DFT results

According to r2SCAN meta-GGA, a Ga atom (bonded to 4 O; 2.08 Å from the defect) at an O vacancy (charge +2; the missing O was bonded to 3 Ga; nearest metals Ga at 2.1 Å, Ga at 2.1 Å, Ga at 2.6 Å, Ga at 2.8 Å and Zn at 2.9 Å) in amorphous GaZnO_x (Ga/Zn = 2/1) (remark: not checked against measurements; a learned potential made the glass; without the cell's charged background, about 0.2 eV higher per unit of positive charge; with the core hole its sign may differ) has an initial-state ΔBE(Ga 1s) vs. the Ga mean in the defect-free film of 0.39 eV and an initial-state gallium 1s core-electron binding energy minus that of the same atom without the defect of 0.24 eV.
At the r2SCAN meta-GGA level, a Ga atom (bonded to 4 O; to 5 O without the defect; 2.20 Å from the defect) at an O vacancy holding one H (charge +1; as H on metal; the missing O was bonded to 4 Ga; nearest metals Ga at 1.9 Å, Ga at 2.2 Å, Ga at 2.3 Å, Ga at 2.5 Å and Ga at 3.3 Å) in amorphous InGaO_x (In/Ga = 1/5) (remark: not checked against measurements; a learned potential made the glass; without the cell's charged background, about 0.2 eV higher per unit of positive charge; with the core hole its sign may differ) shows an initial-state ΔBE(Ga 1s) vs. the Ga mean in the defect-free film of 0.21 eV and an initial-state gallium 1s core-electron binding energy minus that of the same atom without the defect of 0.53 eV.
According to r2SCAN meta-GGA, a Ga atom (bonded to 4 O and 1 H; to 4 O without the defect; 1.83 Å from the defect) at interstitial H (charge -1; as H on metal; nearest metals Ga at 1.6 Å, Ga at 1.8 Å, Ga at 3.3 Å, Ga at 3.3 Å and Ga at 3.4 Å) in amorphous form of Ga2O3 (remark: not checked against measurements; a learned potential made the glass; usually not the lowest form at this charge; without the cell's charged background, about 0.2 eV higher per unit of positive charge; with the core hole its sign may differ) has an initial-state ΔBE(Ga 1s) vs. the Ga mean in the defect-free film of 0.24 eV and an initial-state gallium 1s core-electron binding energy minus that of the same atom without the defect of 0.04 eV.
According to r2SCAN meta-GGA, a Ga atom (bonded to 6 O; to 5 O without the defect; 2.35 Å from the defect) at interstitial H (charge -1; as a hydroxyl; nearest metals Ga at 2.3 Å, Ga at 2.5 Å, In at 2.5 Å, Ga at 2.9 Å and In at 3.0 Å) in amorphous InGaO_x (In/Ga = 1/2) (remark: not checked against measurements; a learned potential made the glass; metals trap two of the electrons, and in HSE06 such forms are almost never as stable as charge +1; includes a lasting rearrangement of the glass; without the cell's charged background, about 0.2 eV higher per unit of positive charge; with the core hole its sign may differ) has an initial-state ΔBE(Ga 1s) vs. the Ga mean in the defect-free film of -0.01 eV and an initial-state gallium 1s core-electron binding energy minus that of the same atom without the defect of 0.30 eV.